Computed values

Q: What does r²SCAN give for trigonal Cu2Li5Si2 (space group P-3m1, #164)?
A: The magnetization M is 0.0 μB per atom.

Task: estimate the strained cells' levels (r2SCAN, without spin-orbit coupling) result for 2H-tungsten ditelluride (temperature: 900, bands: hse06, carriers: electrons, doping: 19).
Answer: electron deformation potential 2.2 eV

Task: estimate the r²SCAN result for cubic InMg (space group Fd-3m, #227).
Answer: ρ 4.93 g/cc, formation energy with respect to competing phases 51 meV atom⁻¹, cohesive energy 2.14 eV atom⁻¹ and total density of states (TDOS) at EF 0.39 per eV per atom

Q: What does Boltzmann equation in r2SCAN+U give for monoclinic AgCu2O12Sr2V3 (space group C2/c, #15)?
A: The relative coherence contribution to the lattice thermal conductivity at 300 K (r2SCAN+U) is 62 % and the mean relative phonon linewidth at 300 K (r2SCAN+U) is 4.5 %.

Task: estimate the r²SCAN result for the (010) surface plane of monoclinic BaLa3LuO13Si3 (space group P21, #4) (remark: may be polar).
Answer: γ_surf 1.6 J m-2

Q: What does r²SCAN give for Al2PON3 (space group P21/m)?
A: The theoretical band gap is 3.1 eV.

Task: estimate the r²SCAN result for Lu2O3 (space group R-3c).
Answer: ρ 9.63 g/cc, formation energy with respect to competing phases 44 meV atom⁻¹ and cohesive energy 7.20 eV atom⁻¹
In experiments on Lu2O3 (Ia-3), the density is 9.4 g/cm³ (powder).

Q: What does r2SCAN+rVV10 give for orthorhombic Lu2S2Se (space group Immm, #71)?
A: The volume per atom is 25 Å³ per atom.

Task: estimate the Boltzmann equation in r2SCAN+U result for VO (space group Cmcm) (temperature: 300).
Answer: average phonon linewidth-to-frequency ratio at 300 K from the Boltzmann transport equation with r2SCAN+U 0.60 % and relative contribution of phonon coherences to the lattice thermal conductivity at 300 K (BTE, r2SCAN+U) 1.00 %

Q: What does Meep, on r2SCAN give for tetragonal HfLu3Pt4Sn4 (space group I-42m, #121)?
A: The photomask dense-line image contrast is 94.7 % and the mask ΔBF between two pitches is 6.1 nm.

Task: estimate the r²SCAN result for the (301) surface plane of tetragonal InSi2Y2 (space group P4/mbm, #127).
Answer: E_vac − EF 3.8 eV

Task: estimate the r2SCAN+U+rVV10 result for V2B2N2(BF4)F3 (space group P312).
Answer: formation energy -2.5 eV atom⁻¹

Task: estimate the r²SCAN result for tetragonal Co4Fe3 (space group P4/mmm, #123).
Answer: ρ 8.42 g/cc, formation energy with respect to competing phases 5 meV atom⁻¹, cohesive energy 4.88 eV atom⁻¹ and total density of states (TDOS) at EF 0.44 per eV per atom

Task: estimate the r²SCAN result for the (11-20) surface plane of rhombohedral Fe6Ge4Tb (space group R-3m, #166).
Answer: γ_surf 1.5 J m-2

Q: What does r2SCAN0 give for H-type La2Si2O7 (space group P-1)?
A: The formation energy is -3.6 eV atom⁻¹.

Task: estimate the PBEsol result for orthorhombic Rh5Si3 (space group Pbam, #55).
Answer: magnetization M 0.0 μB per atom

Task: estimate the HSE06 result for tetragonal lead tungstate (PbWO4) (space group I41/amd, #141).
Answer: theoretical minimum direct band gap 4.78 eV
As measured, PbWO4 (scheelite, I41/a) has a band gap of 3.9 eV.

Task: estimate the phonons alone in PBEsol, with the spins held in order, at 300 K result for tetragonal Mn2Si2Y (space group I4/mmm, #139).
Answer: phonon-limited electron mean free path at 300 K 6.7 nm and ρph(300 K) 29.63 micro-ohm cm

Task: estimate the r²SCAN result for rhombohedral PtRh3Sb4YZr3 (space group R3m, #160).
Answer: volume per atom 22 Å³ per atom

Task: estimate the r2SCAN with the coupling to phonons result for rhombohedral Be2NiY (space group R-3m, #166) (spin-orbit: if heavy).
Answer: Sommerfeld coefficient γ (r2SCAN, SOC-corrected where applicable) 6.44 mJ/(mol K²)

Task: estimate the Meep, on r2SCAN result for rock-salt lanthanum monoxide (space group Fm-3m, #225).
Answer: photomask dense-line image contrast 100 % and mask ΔBF between two pitches 19.6 nm

Q: What does r²SCAN give for the (221) surface plane of cubic AlW3 (space group Fm-3m, #225) (remark: perhaps lowered by a distortion)?
A: The γ_surf is 2.8 J m-2.

Q: What does HSE06 give for Ba3GeO4 (space group Pmn21)?
A: The magnetization M is 0.0 μB per atom.

Q: What does r²SCAN give for the (10-14) surface plane of rhombohedral GeO12Pb4Zr3 (space group R3m, #160)?
A: The γ_surf is 1.0 J m-2.

Q: What does HSE06 give for trigonal C2Mg2O3Si2 (space group P-3m1, #164)?
A: The theoretical band gap is 3.1 eV.

Task: estimate the r²SCAN result for the (201) surface plane of tetragonal B2FeV2 (space group P4/mbm, #127).
Answer: γ_surf 3.3 J m-2

Q: What does r2SCAN+rVV10 give for orthorhombic In4STe2 (space group Pnnm, #58)?
A: The volume per atom is 30 Å³ per atom.

Q: What does HSE06 give for CdMnS2 (space group P3m1)?
A: The theoretical band gap is 2.7 eV.
Experiment gives Mn0.5Cd0.5S (alloy) an optical gap of 2.24 eV (powder, direct-gap plot, (αhν)^2, diffuse reflectance Tauc plot).

Task: estimate the Boltzmann equation in r2SCAN+U, with Ca's mass set to 63.5 result for tetragonal CaCu2O4 (space group I41/a, #88) (temperature: 300, grain: 50, mass of: Ca, mass: 63.5).
Answer: directionally averaged κL at 300 K from the r2SCAN+U phonon BTE with one element's mass altered 16.47 W/(m·K), κL along the highest-κL direction with one element's mass modified (BTE, r²SCAN+U, 300 K) 19.32 W/(m·K), r2SCAN+U BTE phonon thermal conductivity κph in the direction of poorest heat conduction at 300 K, with one element's atomic mass changed 15.04 W/(m·K), lattice thermal conductivity anisotropy ratio κ_max/κ_min at 300 K (BTE, r2SCAN+U, one element's mass changed) 1.28, isotopically pure κ_lat at 300 K (orientational average, phonon BTE, r²SCAN+U, mass substitution on one element) 16.67 W/(m·K) and mean relative phonon linewidth at 300 K (BTE, r2SCAN+U, one element's mass changed) 1.09 %

Q: What does r²SCAN give for monoclinic AgAuNa2O4 (space group P2/m, #10)?
A: The theoretical band gap is 1.0 eV.

Q: What does r2SCAN+U give for CrIr2O6 (space group P42/mnm)?
A: The volume per atom is 10 Å³ per atom.

Task: estimate the r²SCAN result for B2AsP (space group P-4m2).
Answer: magnetization M 0.0 μB per atom